First-principles data

Ni3In2Bi [P6/mmm], P6/mmm order with 33% unlike pairs / LDA (remark: doubtful: it includes the strain energy of another functional's geometry) / formation energy per atom: -0.11 eV atom⁻¹
rhombohedral Ag3CuSe2 [R-3m] / PET-OMAD-S (machine-learned potential) / formation energy per atom: 0.15 eV atom⁻¹
orthorhombic AgZn2GaO4 [Aem2] / WC (remark: doubtful: it includes the strain energy of another functional's geometry) / formation energy per atom: -1.24 eV atom⁻¹
Ti4CoGa3 [P4/mmm] / PET-OMat-S (machine-learned potential) / formation energy per atom: -0.43 eV atom⁻¹
BaMgZn2 [R3m] / LDA (remark: doubtful: it includes the strain energy of another functional's geometry) / formation energy per atom: -0.11 eV atom⁻¹
rhombohedral Mg2Pb5S5Se2 [R3m] / LDA (remark: doubtful: it includes the strain energy of another functional's geometry) / formation energy per atom: -0.80 eV atom⁻¹
Mn7Sn [I4/mmm] / PBEsol (remark: not the ground state; doubtful) / formation energy per atom: 0.08 eV atom⁻¹
Ti2FeAuCo2Al2 [P-4m2] / SevenNet-l3i5 (machine-learned potential) (remark: not the ground state; doubtful: it relaxed to a cell whose proportions differ from the given one's by over 8%) / formation energy per atom: -0.56 eV atom⁻¹
BaPdO3 [P63/mmc] / WC / formation energy per atom: -1.65 eV atom⁻¹
orthorhombic Fe7Pt [Pmmm] / PBEsol / formation energy per atom: 0.00 eV atom⁻¹
trigonal TiZr3S4Se4 [P3m1] / r²SCAN+D3(BJ) / formation energy per atom: -1.64 eV atom⁻¹
trigonal In5AlP4Bi2 [P3m1] / PBEsol / formation energy per atom: -0.07 eV atom⁻¹
cubic Y2O3 [Ia-3] / TPSS (remark: doubtful: it includes the strain energy of another functional's geometry) / formation energy per atom: -3.67 eV atom⁻¹ [expt.: formation enthalpy -1905.3 kJ/mol, or -3.9494 eV/atom (298 K)]
tetragonal Pb2Zn3SeTe4 [I4mm] / HSE06 (remark: doubtful: it includes the strain energy of another functional's geometry) / formation energy per atom: -0.28 eV atom⁻¹
orthorhombic Mo3Pt5 [Pmm2] / r2SCAN / formation energy per atom: -0.24 eV atom⁻¹
MgHfPb2O6 [F-43m] / GAM / formation energy per atom: -1.39 eV atom⁻¹
Sr4Al5Si [Amm2] / HSE06 / formation energy per atom: -0.28 eV atom⁻¹
tetragonal CoAlGe [P4/nmm] / vdW-DF2 (remark: doubtful: it includes the strain energy of another functional's geometry) / formation energy per atom: -0.16 eV atom⁻¹
orthorhombic LiLa2O3H [Immm] / r²SCAN+rVV10 (remark: doubtful: it includes the strain energy of another functional's geometry) / formation energy per atom: -2.90 eV atom⁻¹
NbRh6Ga [P4/mmm] / PET-OMat-S (machine-learned potential) / formation energy per atom: -0.41 eV atom⁻¹
triclinic Rh4Pt6NiRu [P-1] / PBEsol / formation energy per atom: 0.00 eV atom⁻¹
trigonal Ni6FeIr [P-3m1] / MACE-MPA-0 (machine-learned potential) / formation energy per atom: -0.03 eV atom⁻¹
orthorhombic ZnSnS2 [Pmmm] / PBEsol / formation energy per atom: -0.44 eV atom⁻¹
triclinic Ag2SnGeSi2P6 [P1], P1 order with 57% unlike pairs / LDA (remark: doubtful: it includes the strain energy of another functional's geometry) / formation energy per atom: -0.04 eV atom⁻¹